Relaxed structures from a DFT study of these cases:
- an N vacancy with added 2 H near the interface of Al2SiO5 on GaN(0001)
- an N vacancy near the interface of Al2SiO5 on GaN(0001)

They can include metastable forms and reference structures, such as a clean host or a free molecule. Learned potentials proposed many of the starting structures, and made any amorphous part.

A periodic cell (Al30Ga75H6N74O76Si15, charge +3), relaxed in r2SCAN:
276
Lattice="11.4785 0 0 -0.4415 11.47 0 0.5053 -0.5656 23.5528" pbc="T T T"
N 3.584 0.924 0.026
N 0.994 10.14 0.036
N 0.465 1.667 0.065
N 2.691 3.968 0.072
N 8.061 5.555 0.088
N 10.277 7.847 0.064
N 7.232 8.6 0.059
N 9.375 10.868 0.081
Ga 8.455 0.72 0.502
Ga 5.381 1.488 0.487
Ga 7.563 3.736 0.548
Ga 3.63 7.528 0.538
Ga 10.679 3.014 0.632
Ga 4.498 4.52 0.571
Ga 1.407 5.3 0.607
Ga 9.869 6.004 0.6
Ga 6.686 6.824 0.634
Ga 0.582 8.332 0.645
Ga 5.846 9.83 0.569
Ga 2.811 10.559 0.589
Ga 2.242 2.199 0.677
Ga 8.934 9.079 0.727
Ga -0.338 11.378 0.708
N 8.459 0.691 2.486
N 5.388 1.45 2.476
N 7.582 3.748 2.517
N 4.501 4.509 2.544
N 3.607 7.566 2.536
N 5.837 9.884 2.537
N 2.283 2.204 2.608
N 10.672 2.993 2.582
N 1.413 5.309 2.566
N 9.811 6.049 2.568
N 6.708 6.816 2.594
N 0.55 8.341 2.585
N 8.935 9.104 2.648
N 2.749 10.625 2.557
N -0.358 11.381 2.63
Ga 5.818 3.237 3.144
Ga 6.703 0.192 3.157
Ga 3.634 0.935 3.173
Ga 0.508 1.711 3.208
Ga 8.895 2.477 3.154
Ga 2.738 4.019 3.16
Ga 11.131 4.778 3.19
Ga 8.034 5.531 3.17
Ga 4.932 6.294 3.165
Ga 1.872 7.072 3.216
Ga 10.265 7.822 3.22
Ga 7.145 8.598 3.199
Ga 4.069 9.343 3.164
Ga 0.994 10.121 3.216
Ga 9.339 10.904 3.212
N 6.702 0.19 5.135
N 8.896 2.478 5.122
N 5.811 3.243 5.117
N 2.727 4.03 5.125
N 11.127 4.777 5.147
N 8.027 5.533 5.144
N 4.928 6.302 5.138
N 4.058 9.359 5.147
N 3.611 0.954 5.154
N 0.503 1.712 5.159
N 1.853 7.086 5.174
N 10.254 7.845 5.188
N 7.14 8.603 5.169
N 0.979 10.134 5.179
N 9.349 10.903 5.175
Ga 5.382 1.471 5.74
Ga 2.268 2.257 5.715
Ga 10.659 2.997 5.744
Ga 7.571 3.746 5.748
Ga 9.797 6.045 5.748
Ga 6.688 6.806 5.748
Ga 11.567 -0.071 5.782
Ga 8.464 0.708 5.764
Ga 4.492 4.521 5.751
Ga 1.411 5.299 5.763
Ga 3.625 7.576 5.786
Ga 0.546 8.359 5.809
Ga 8.907 9.113 5.768
Ga 5.812 9.876 5.771
Ga 2.746 10.632 5.776
N 8.469 0.708 7.735
N 5.36 1.467 7.73
N 2.232 2.288 7.679
N 10.654 3.002 7.706
N 7.557 3.736 7.723
N 4.484 4.516 7.727
N 1.405 5.319 7.725
N 9.801 6.05 7.709
N 6.676 6.804 7.724
N 11.571 -0.073 7.768
N 3.62 7.577 7.753
N 0.553 8.392 7.794
N 8.902 9.119 7.768
N 5.803 9.876 7.753
N 2.75 10.658 7.788
Ga 3.561 1.019 8.187
Ga 6.698 0.198 8.327
Ga 0.484 1.733 8.323
Ga 8.908 2.497 8.344
Ga 2.717 4.059 8.345
Ga 11.132 4.773 8.318
Ga 8.022 5.532 8.28
Ga 10.256 7.828 8.289
Ga 7.113 8.577 8.311
Ga 9.355 10.919 8.337
Ga 5.787 3.246 8.365
Ga 4.918 6.284 8.39
Ga 1.865 7.08 8.39
Ga 4.05 9.339 8.418
Ga 1.002 10.178 8.443
H 3.269 1.401 9.872
N 8.041 5.519 10.216
N 6.755 0.172 10.271
N 0.46 1.715 10.298
N 8.927 2.494 10.322
N 5.75 3.173 10.344
N 2.7 4.087 10.339
N 11.144 4.767 10.271
N 10.251 7.834 10.282
N 7.141 8.544 10.338
N 4.931 6.218 10.373
N 1.85 7.091 10.355
N 4.098 9.225 10.379
N 9.365 10.892 10.386
N 1.071 10.228 10.474
Ga 8.906 9.085 10.631
Ga 2.178 2.334 10.792
Ga 7.563 3.771 10.841
Ga 9.805 6.027 10.804
Ga 8.485 0.726 10.941
Ga 6.704 6.729 10.888
Ga 0.538 8.377 10.88
Ga 5.84 9.852 10.896
Ga 11.561 -0.043 11.034
Ga 10.674 3.029 10.958
Ga 1.363 5.341 10.992
Ga 5.545 1.38 11.076
Ga 4.465 4.471 11.055
Ga 3.621 7.449 11.128
H 4.149 0.373 11.325
Ga 2.861 10.339 11.312
O 2.309 1.996 12.608
O 9.821 5.73 12.633
O 5.86 10.295 12.637
O 7.626 3.816 12.702
O 6.896 6.388 12.677
O 0.252 8.466 12.657
O 8.414 1.037 12.828
O 11.151 3.125 12.839
O 11.18 0.343 12.883
O 5.602 1.809 12.888
O 4.15 4.067 12.927
O 1.102 5.434 12.885
O 3.488 6.955 12.895
O 3.19 9.805 13.023
Al 0.696 1.766 13.475
Al 7.25 2.254 13.462
Al 8.284 5.368 13.467
Al 3.92 2.111 13.553
Al 11.028 4.775 13.563
O 8.278 9.991 13.738
Al 9.617 0.148 13.842
Al 2.208 6.39 13.895
Si 6.573 10.083 14.015
Si 0.495 8.784 14.166
Al 6.395 6.892 14.3
O 3.548 0.642 14.369
Si 2.868 10.553 14.408
Si 4.308 4.602 14.478
O 6.412 8.583 14.627
O 1.268 10.127 14.569
O 9.237 4.382 14.651
O 8.179 6.801 14.676
O 5.572 5.481 14.847
Al 8.54 8.52 14.848
O 10.437 8.785 14.826
O 1.181 7.479 14.919
O 0.939 1.748 15.139
O 7.377 2.439 15.123
O 4.148 3.071 15.113
O 6.649 -0.348 15.153
O 2.985 5.337 15.159
O 11.387 5.24 15.34
O 9.831 0.659 15.445
H 10.506 8.932 15.815
O 3.627 10.187 15.859
Si 9.942 4.72 16.041
O 8.6 9.305 16.342
Al 0.185 6.741 16.427
Al 1.208 0.985 16.615
Si 6.869 2.426 16.601
Al 5.31 11.044 16.651
O 5.508 1.474 16.783
Al 3.914 2.358 16.789
O 10.161 3.367 16.922
O 9.757 6.097 16.932
Al 9.599 1.242 17.017
O 0.869 10.72 16.975
Al 2.782 4.994 17.071
O 2.879 1.024 17.216
O 1.715 3.539 17.158
O 6.719 3.883 17.218
O 11.238 8.291 17.177
O 1.53 6.255 17.428
Al 2.749 10.664 17.395
O 7.914 1.572 17.559
O 4.114 3.867 17.709
O 3.939 6.563 17.675
O 6.747 6.783 17.656
Si 8.195 9.685 17.817
O 6.589 10.112 17.755
O 11.365 1.388 17.929
Al 11.69 3.252 17.898
Si 0.483 9.474 17.961
O 9.458 -0.33 18.207
Al 8.451 6.692 18.206
O 2.093 9.069 18.17
O 4.299 10.839 18.198
Si 5.372 6.893 18.485
Al 2.525 7.359 18.471
Al 5.663 4.091 18.598
O 8.54 8.405 18.737
O 4.986 8.308 19.188
Al 5.486 10.057 19.229
O 11.258 10.113 19.221
Al 10.8 0.093 19.305
O 11.298 4.142 19.332
O 8.792 5.3 19.265
Al 7.569 1.7 19.425
O 9.17 2.55 19.517
O 5.455 5.597 19.522
O 6.212 2.775 19.604
Si 9.706 4.105 19.758
O 7.142 0.033 19.95
O 2.073 6.976 20.039
O 10.679 0.882 20.921
O 5.366 10.003 21.076
O 1.733 -0.371 21.281
O 1.406 2.563 21.288
O 2.329 4.723 21.278
O 9.388 7.28 21.294
O 6.353 7.496 21.338
O 8.057 9.822 21.337
O 7.639 1.932 21.357
O 4.603 2.594 21.395
O 10.045 3.84 21.377
O 2.934 9.057 21.354
Si 6.227 2.91 21.535
Al 0.444 4.236 21.523
O 6.682 4.454 21.479
Al 5.672 5.871 21.51
O 0.305 6.039 21.471
Si 2.41 6.35 21.485
O 4.053 6.678 21.48
O 0.23 8.652 21.456
Si 6.776 10.776 21.485
Al 9.418 2.131 21.562
Al 4.601 8.437 21.574
Al 7.933 8.112 21.721
Al 0.834 0.992 21.769
Al 3.044 3.202 21.776
Si 1.519 9.595 21.811
Si 10.874 7.318 21.86
H 4.039 0.358 22.558
H 8.533 5 22.621
H 9.88 10.222 22.615
N 7.181 -0.357 23.253
N 9.454 1.925 23.446
N 6.305 2.688 23.42
N 2.317 6.525 23.361
N 11.687 4.173 23.493
N 5.472 5.718 23.524
N 4.625 8.737 23.51

A periodic cell (Al30Ga75H6N74O76Si15, charge +2, net moment 1 μB), relaxed in r2SCAN:
276
Lattice="11.4785 0 0 -0.4415 11.47 0 0.5053 -0.5656 23.5528" pbc="T T T"
N 3.589 0.92 0.023
N 10.28 7.839 0.047
N 7.237 8.603 0.04
N 0.994 10.131 0.026
N 0.473 1.659 0.056
N 2.701 3.958 0.074
N 8.074 5.547 0.063
N 9.38 10.867 0.072
Ga 8.459 0.711 0.516
Ga 5.384 1.491 0.491
Ga 3.636 7.524 0.543
Ga 7.571 3.737 0.559
Ga 4.511 4.513 0.567
Ga 1.414 5.29 0.613
Ga 9.875 6.001 0.599
Ga 6.699 6.823 0.622
Ga 0.581 8.326 0.642
Ga 5.848 9.824 0.568
Ga 2.812 10.553 0.59
Ga 2.248 2.19 0.683
Ga 10.696 3 0.656
Ga 8.939 9.074 0.716
Ga -0.332 11.372 0.707
N 8.466 0.687 2.487
N 5.394 1.449 2.472
N 7.591 3.744 2.517
N 4.511 4.5 2.535
N 3.614 7.559 2.532
N 5.844 9.882 2.528
N 2.288 2.196 2.609
N 10.683 2.983 2.593
N 1.421 5.3 2.564
N 9.821 6.039 2.559
N 6.72 6.811 2.577
N 0.558 8.333 2.576
N 8.944 9.099 2.633
N 2.754 10.619 2.552
N -0.35 11.376 2.624
Ga 6.709 0.188 3.165
Ga 3.641 0.928 3.181
Ga 0.517 1.699 3.229
Ga 8.902 2.471 3.171
Ga 5.827 3.233 3.156
Ga 2.748 4.01 3.17
Ga 11.139 4.772 3.204
Ga 8.043 5.529 3.178
Ga 4.945 6.287 3.165
Ga 1.878 7.064 3.222
Ga 10.272 7.816 3.22
Ga 7.154 8.594 3.198
Ga 4.077 9.339 3.167
Ga 0.998 10.114 3.222
Ga 9.347 10.896 3.217
N 6.711 0.189 5.131
N 8.906 2.473 5.13
N 5.823 3.239 5.12
N 2.738 4.016 5.13
N 8.041 5.529 5.139
N 4.941 6.293 5.128
N 4.069 9.357 5.138
N 3.62 0.945 5.153
N 0.512 1.701 5.173
N 11.137 4.77 5.151
N 1.862 7.075 5.172
N 10.265 7.836 5.171
N 7.15 8.601 5.152
N 0.983 10.128 5.176
N 9.357 10.898 5.164
Ga 2.278 2.242 5.736
Ga 11.566 -0.084 5.809
Ga 8.476 0.696 5.782
Ga 5.39 1.466 5.753
Ga 10.67 2.992 5.767
Ga 7.583 3.746 5.766
Ga 4.504 4.516 5.766
Ga 1.422 5.287 5.779
Ga 9.811 6.045 5.764
Ga 6.702 6.807 5.755
Ga 3.639 7.571 5.782
Ga 0.55 8.35 5.819
Ga 8.919 9.105 5.777
Ga 5.826 9.872 5.781
Ga 2.749 10.621 5.782
N 8.481 0.696 7.738
N 5.36 1.469 7.73
N 2.241 2.261 7.702
N 10.669 3 7.725
N 7.57 3.741 7.733
N 4.494 4.512 7.731
N 1.421 5.297 7.735
N 9.821 6.051 7.711
N 6.694 6.807 7.708
N 3.641 7.577 7.734
N 8.924 9.106 7.732
N 5.821 9.88 7.745
N 11.564 -0.088 7.782
N 0.566 8.38 7.786
N 2.748 10.642 7.782
Ga 3.573 0.991 8.2
Ga 6.704 0.206 8.344
Ga 11.138 4.778 8.345
Ga 8.041 5.55 8.292
Ga 10.262 7.838 8.341
Ga 7.157 8.583 8.341
Ga 0.482 1.712 8.351
Ga 8.915 2.483 8.353
Ga 5.798 3.243 8.391
Ga 2.734 4.031 8.365
Ga 4.94 6.289 8.39
Ga 1.887 7.074 8.376
Ga 4.069 9.338 8.408
Ga 9.344 10.875 8.402
Ga 0.997 10.161 8.46
H 3.29 1.234 9.948
N 8.068 5.561 10.224
N 6.741 0.214 10.273
N 0.461 1.699 10.326
N 8.932 2.497 10.323
N 11.162 4.772 10.313
N 4.945 6.236 10.349
N 1.902 7.063 10.317
N 10.293 7.829 10.281
N 7.165 8.561 10.287
N 5.786 3.191 10.356
N 2.731 4.004 10.354
N 4.102 9.265 10.366
N 9.338 10.861 10.385
N 1.047 10.212 10.494
Ga 2.213 2.251 10.826
Ga 7.583 3.809 10.807
Ga 8.485 0.714 10.949
Ga 10.673 3.026 10.948
Ga 9.824 6.058 10.853
Ga 6.712 6.782 10.888
Ga 0.563 8.329 10.898
Ga 5.876 9.865 10.851
Ga 1.431 5.32 10.953
Ga 8.917 9.032 10.999
Ga 11.507 -0.068 11.052
Ga 4.507 4.484 11.065
Ga 3.651 7.469 11.124
Ga 5.501 1.399 11.155
Ga 2.846 10.35 11.298
H 9.029 8.774 12.505
O 2.064 1.703 12.613
O 6.022 10.336 12.571
O 7.728 3.952 12.653
O 9.837 5.757 12.727
O 6.861 6.492 12.691
O 0.838 8.274 12.688
O 8.526 1.121 12.846
O 11.07 0.273 12.935
O 5.866 1.799 12.932
O 11.097 3.155 12.878
O 4.201 4.289 12.856
O 1.228 5.445 12.862
O 3.566 7.128 12.916
O 3.358 9.982 13.007
H 2.816 1.438 13.243
Al 7.484 2.424 13.414
Al 0.493 1.715 13.517
Al 11.169 4.85 13.464
Al 8.229 5.537 13.521
Al 9.536 0.124 13.938
Al 2.265 6.524 13.86
Si 6.394 10.067 14.065
O 8.066 10.115 14.11
Si 0.529 8.787 14.16
O 3.631 0.733 14.333
Al 6.295 7.033 14.312
Si 4.36 4.594 14.412
Si 2.886 10.609 14.398
O 1.31 10.187 14.479
Al 5.21 1.512 14.575
O 10.485 8.854 14.551
O 8.091 7.051 14.674
O 5.906 8.673 14.688
O 5.595 5.526 14.843
O 8.718 4.452 14.877
Al 8.82 8.631 14.905
O 6.221 -0.203 15.023
O 1.182 7.491 15.019
O 6.924 2.351 15.053
O 3.03 5.372 15.112
O 0.859 1.687 15.158
O 4.266 3.1 15.158
O 11.191 5.231 15.244
O 9.698 0.821 15.489
O 3.537 10.237 15.905
Si 9.764 4.749 16.011
Al 0.112 6.747 16.41
O 8.67 9.298 16.453
Al 1.047 0.783 16.557
Si 6.676 2.441 16.634
O 5.289 1.459 16.67
Al 5.173 10.984 16.7
Al 3.488 2.518 16.786
O 10.143 3.354 16.81
O 9.698 6.107 16.933
O 0.768 10.563 16.916
O 1.84 3.513 16.951
Al 2.856 5.111 16.971
Al 9.518 1.414 17.077
O 2.704 0.979 17.216
O 6.622 3.894 17.225
O 1.489 6.187 17.39
O 11.177 8.126 17.399
Al 2.639 10.642 17.446
O 7.742 1.551 17.49
Al 0.277 3.243 17.672
O 3.901 6.628 17.682
O 6.725 6.776 17.696
O 6.522 10.154 17.719
O 4.041 3.916 17.776
O 11.345 1.386 17.869
Si 8.155 9.726 17.86
Si 0.38 9.401 18.002
Al 8.438 6.726 18.228
O 2.021 9.06 18.239
O 4.207 10.837 18.249
O 9.348 -0.248 18.274
Si 5.345 6.919 18.504
Al 2.412 7.329 18.462
Al 5.594 4.106 18.628
O 8.412 8.448 18.827
O 11.334 4.105 19.111
O 8.83 5.275 19.238
O 4.996 8.332 19.225
O 11.197 10.17 19.218
Al 10.75 0.152 19.284
O 9.195 2.512 19.259
Al 5.445 10.082 19.252
Al 7.573 1.707 19.4
O 5.404 5.616 19.541
O 6.214 2.786 19.6
Si 9.773 4.046 19.603
O 7.084 0.063 19.967
O 2.059 6.938 20.051
O 10.68 0.904 20.921
O 5.347 10.018 21.099
O 10.122 3.749 21.228
O 1.734 -0.388 21.273
O 7.72 2.002 21.294
O 1.429 2.554 21.285
O 2.331 4.716 21.302
O 9.379 7.295 21.277
O 6.348 7.507 21.342
O 2.932 9.036 21.348
O 8.048 9.85 21.335
O 4.625 2.615 21.388
O 0.246 5.992 21.446
O 0.239 8.623 21.435
Si 6.254 2.931 21.514
O 6.697 4.475 21.464
Al 5.677 5.88 21.512
Si 2.435 6.342 21.495
O 4.059 6.679 21.488
Si 6.759 10.785 21.494
Al 9.464 2.116 21.619
Al 0.463 4.216 21.557
Al 4.605 8.437 21.567
Al 7.931 8.133 21.695
Al 0.849 0.983 21.759
Al 3.06 3.196 21.781
Si 10.865 7.297 21.84
Si 1.518 9.577 21.803
H 4.045 0.352 22.555
H 8.534 4.994 22.595
H 9.882 10.227 22.606
N 7.183 -0.342 23.253
N 6.327 2.683 23.394
N 2.314 6.516 23.357
N 9.466 1.924 23.472
N 11.687 4.157 23.495
N 5.479 5.713 23.518
N 4.626 8.732 23.506

A periodic cell (Al30Ga75H6N74O76Si15, charge +1), relaxed in r2SCAN:
276
Lattice="11.4785 0 0 -0.4415 11.47 0 0.5053 -0.5656 23.5528" pbc="T T T"
N 3.582 0.934 0.027
N 0.99 10.147 0.033
N 0.461 1.674 0.056
N 2.689 3.975 0.081
N 8.066 5.564 0.075
N 10.275 7.858 0.059
N 7.231 8.614 0.051
N 9.373 10.881 0.075
Ga 8.455 0.735 0.503
Ga 5.379 1.505 0.494
Ga 7.564 3.745 0.546
Ga 3.631 7.543 0.542
Ga 10.677 3.017 0.639
Ga 4.502 4.529 0.573
Ga 1.407 5.309 0.62
Ga 9.867 6.017 0.605
Ga 6.688 6.835 0.628
Ga 5.842 9.841 0.569
Ga 2.81 10.565 0.589
Ga 2.237 2.203 0.681
Ga 0.577 8.343 0.651
Ga 8.931 9.091 0.725
Ga -0.339 11.386 0.707
N 8.462 0.698 2.484
N 5.389 1.456 2.478
N 7.586 3.752 2.514
N 4.505 4.513 2.543
N 3.609 7.573 2.537
N 5.839 9.889 2.535
N 2.28 2.206 2.61
N 10.671 2.996 2.584
N 1.413 5.315 2.571
N 9.813 6.053 2.566
N 6.714 6.82 2.586
N 0.553 8.347 2.586
N 8.938 9.11 2.642
N 2.75 10.629 2.554
N -0.357 11.384 2.625
Ga 6.707 0.196 3.167
Ga 3.635 0.937 3.183
Ga 0.504 1.711 3.219
Ga 8.894 2.48 3.17
Ga 5.822 3.241 3.154
Ga 2.741 4.023 3.165
Ga 11.13 4.782 3.202
Ga 8.036 5.535 3.181
Ga 4.938 6.299 3.171
Ga 1.875 7.079 3.227
Ga 10.267 7.827 3.228
Ga 7.149 8.601 3.207
Ga 4.073 9.351 3.175
Ga 0.995 10.128 3.227
Ga 9.341 10.907 3.222
N 6.709 0.188 5.135
N 8.897 2.474 5.131
N 5.818 3.24 5.119
N 2.732 4.031 5.12
N 8.035 5.53 5.145
N 4.938 6.301 5.135
N 4.066 9.364 5.149
N 3.614 0.952 5.154
N 0.497 1.707 5.161
N 11.128 4.776 5.151
N 1.861 7.088 5.176
N 10.263 7.841 5.18
N 7.149 8.601 5.164
N 0.982 10.139 5.181
N 9.353 10.901 5.172
Ga 2.263 2.257 5.713
Ga 11.563 -0.077 5.815
Ga 8.471 0.698 5.794
Ga 5.388 1.465 5.756
Ga 10.659 2.996 5.765
Ga 7.574 3.745 5.772
Ga 4.499 4.519 5.763
Ga 1.414 5.298 5.773
Ga 9.803 6.05 5.774
Ga 6.7 6.807 5.768
Ga 3.637 7.579 5.795
Ga 0.549 8.362 5.826
Ga 8.918 9.108 5.791
Ga 5.825 9.872 5.794
Ga 2.748 10.629 5.799
N 5.361 1.452 7.73
N 2.217 2.29 7.656
N 10.654 3 7.718
N 7.558 3.728 7.736
N 4.491 4.507 7.724
N 1.409 5.313 7.724
N 9.811 6.053 7.722
N 6.696 6.796 7.723
N 3.645 7.578 7.748
N 8.93 9.1 7.749
N 11.565 -0.084 7.789
N 8.477 0.687 7.752
N 0.572 8.393 7.787
N 5.828 9.864 7.756
N 2.756 10.652 7.804
Ga 3.552 1.026 8.183
Ga 0.479 1.724 8.343
Ga 2.722 4.048 8.347
Ga 11.133 4.775 8.341
Ga 8.035 5.526 8.313
Ga 6.703 0.185 8.366
Ga 8.907 2.479 8.366
Ga 5.784 3.225 8.401
Ga 4.939 6.277 8.4
Ga 1.884 7.082 8.38
Ga 10.279 7.835 8.358
Ga 7.164 8.569 8.358
Ga 4.078 9.335 8.443
Ga 9.347 10.871 8.418
Ga 1.003 10.17 8.487
H 3.188 1.434 9.806
N 8.058 5.497 10.244
N 6.759 0.152 10.302
N 0.446 1.711 10.317
N 8.923 2.48 10.332
N 2.712 4.067 10.33
N 11.156 4.76 10.296
N 1.908 7.074 10.314
N 10.348 7.814 10.297
N 7.198 8.516 10.312
N 5.725 3.1 10.355
N 4.952 6.203 10.363
N 4.13 9.244 10.406
N 9.349 10.842 10.405
N 1.097 10.242 10.52
Ga 2.163 2.33 10.813
Ga 9.823 6.039 10.845
Ga 7.529 3.734 10.851
Ga 6.722 6.734 10.902
Ga 0.631 8.37 10.934
Ga 5.923 9.814 10.877
Ga 11.528 -0.062 11.038
Ga 8.478 0.704 10.956
Ga 10.655 3.026 10.969
Ga 4.491 4.447 11.045
Ga 1.401 5.346 10.954
Ga 8.961 9 11.006
Ga 5.316 1.189 11.095
Ga 3.654 7.471 11.112
Ga 3.036 10.682 11.175
H 9.053 8.634 12.488
O 2.265 2.021 12.639
O 7.585 3.817 12.699
O 9.804 5.669 12.692
O 6.842 6.394 12.697
O 0.945 8.166 12.742
O 5.832 10.205 12.685
O 8.357 1.046 12.836
O 11.107 0.356 12.894
O 5.516 1.791 12.88
O 11.123 3.142 12.868
O 4.137 4.1 12.919
O 1.185 5.437 12.86
O 3.576 7.012 12.889
H 4.47 10.019 12.976
O 3.438 9.981 13.109
Al 7.161 2.258 13.435
Al 0.644 1.756 13.479
Al 11.139 4.817 13.493
Al 8.208 5.413 13.492
Al 3.885 2.195 13.578
Al 2.162 6.618 13.801
Al 9.533 0.162 13.881
O 8.12 10.072 13.966
Si 0.538 8.789 14.171
Si 6.467 10.031 14.167
Al 6.357 6.986 14.322
O 1.334 10.177 14.416
O 3.505 0.76 14.483
Si 4.259 4.707 14.454
O 10.485 8.898 14.475
Si 2.881 10.671 14.501
O 8.14 7.003 14.631
O 5.966 8.6 14.694
O 5.553 5.531 14.847
Al 8.833 8.607 14.845
O 8.793 4.456 14.854
O 0.88 1.727 15.145
O 7.181 2.371 15.108
O 4.042 3.186 15.132
O 2.948 5.484 15.111
O 1.153 7.522 15.07
O 6.447 -0.314 15.184
O 11.212 5.236 15.269
O 9.776 0.734 15.461
Si 9.778 4.745 16.028
O 3.545 10.25 15.956
Al 0.094 6.752 16.44
O 8.574 9.276 16.38
Al 1.07 0.846 16.562
Si 6.693 2.444 16.587
Al 5.628 -0.347 16.715
O 5.311 1.542 16.839
Al 3.627 2.45 16.804
O 10.12 3.359 16.853
O 0.777 10.602 16.881
Al 9.497 1.362 17.005
O 1.789 3.524 17.015
Al 2.787 5.079 16.991
O 9.702 6.108 16.951
O 6.636 3.905 17.214
O 2.705 1.002 17.282
O 1.461 6.205 17.431
O 11.15 8.178 17.36
O 7.779 1.596 17.535
Al 2.655 10.673 17.485
Al 0.241 3.253 17.732
O 4.04 3.935 17.747
O 3.885 6.639 17.693
O 6.704 6.796 17.708
Si 8.138 9.718 17.818
O 6.523 10.157 17.771
O 11.322 1.4 17.877
Si 0.379 9.44 17.963
O 9.372 -0.272 18.215
Al 8.424 6.737 18.219
O 2.01 9.079 18.226
O 4.215 10.869 18.284
Si 5.322 6.926 18.516
Al 2.41 7.351 18.465
Al 5.599 4.116 18.596
O 8.45 8.454 18.79
O 11.306 4.126 19.173
O 11.226 10.2 19.203
Al 10.743 0.16 19.257
O 8.806 5.314 19.263
O 4.972 8.332 19.265
Al 5.45 10.086 19.252
Al 7.541 1.732 19.396
O 9.164 2.549 19.435
O 5.395 5.616 19.545
O 6.2 2.826 19.627
Si 9.744 4.098 19.666
O 7.103 0.08 19.976
O 2.058 6.973 20.06
O 10.673 0.909 20.904
O 5.353 10.033 21.104
O 1.737 -0.363 21.287
O 7.661 1.987 21.34
O 1.409 2.575 21.297
O 10.104 3.822 21.293
O 2.323 4.734 21.304
O 9.38 7.308 21.292
O 6.349 7.511 21.348
O 8.045 9.857 21.347
O 4.604 2.617 21.406
O 0.228 8.655 21.446
O 2.929 9.061 21.357
Al 9.43 2.148 21.547
Si 6.233 2.942 21.514
O 6.688 4.486 21.493
Al 5.666 5.888 21.507
O 0.27 6.03 21.467
Si 2.418 6.361 21.499
O 4.049 6.691 21.499
Al 4.604 8.448 21.546
Si 6.763 10.807 21.494
Al 0.451 4.242 21.562
Al 7.927 8.142 21.706
Al 0.826 0.999 21.754
Al 3.044 3.212 21.787
Si 1.515 9.601 21.808
Si 10.866 7.324 21.853
H 4.039 0.368 22.559
H 8.531 5.012 22.607
H 9.875 10.236 22.609
N 7.179 -0.333 23.262
N 9.458 1.941 23.435
N 6.308 2.701 23.414
N 2.309 6.534 23.368
N 11.683 4.18 23.506
N 5.469 5.729 23.528
N 4.623 8.747 23.503
